Calculated properties

- SrGa6 (space group P4/mmm, no. 123): MACE-MPA-0 (machine-learned potential) heat of formation -0.3 eV per atom
- Zr5GaSn3 (space group P6_3/mcm, no. 193), tantalum-for-zirconium substitution (Ta_{Zr}) (8-fold site), 1 in every 20 substituted: HSEsol DOS near E_F (about ±0.4 eV) 0.462 states/eV per atom
- La3Rh2CuIn3 (space group P31m, no. 157), neutral antisite copper on the indium sublattice (Cu_{In}), supercell size: 27 atoms: r2SCAN+rVV10 DOS near E_F (about ±0.4 eV) 0.639 states/eV per atom
- K2Pd3Te4(001) (space group Fmmm, no. 69), 20.2 Å thick layer: HSE06 hybrid DFT calculated E_gap 1.0 eV
- M'-LuTaO4 (space group P2/c, no. 13), yttrium-for-lutetium substitution (Y_{Lu}), 1 in every 4 substituted: r2SCAN meta-GGA lattice constant a 5.069 Å, length of lattice vector b 5.432 Å, cell length c 5.252 Å, average bond length at the dopant site (8 nearest neighbors) 2.363 Å, relative variation of the volume per atom 0.731 %
- Nb2CrFe3 (space group P6_3/mmc, no. 194): r2SCAN meta-GGA (remark: doubtful) total magnetic moment per atom 1.0 μB per atom
- ScCo (space group Pm-3m), Ir substituting for Co, 1 in 16: r2SCAN+rVV10 energy of substitution -1.8 eV
- CaIr2Sn2 (space group Cmme), Zr substituting for Ca, 1 in 6: r2SCAN+SOC (remark: doubtful: it includes the strain energy of another functional's geometry) energy of substitution 0.8 eV
- NbCoGe(010) (space group Pnma, no. 62), 5.6 Å thick layer: r2SCAN+rVV10 surface energy σ 3.0 J m⁻²
- BaAgBi(11-20) (space group P-6m2, no. 187), 4.9 Å thick layer: HSE06 hybrid DFT E_vac − E_CBM 2.7 eV
- CaPtAs (space group Pmc21), (110) surface, 7.8 Å film: DFT-LDA calculated minimum direct energy gap 0.252 eV
- In3AlGa2N5As (space group Cm, no. 8): PET-OMat-S (machine-learned potential) longitudinal acoustic velocity (polycrystalline average) 5.451 km s⁻¹, polycrystalline shear wave velocity 2.882 km s⁻¹, elastic Debye temperature θ_D 386.1 K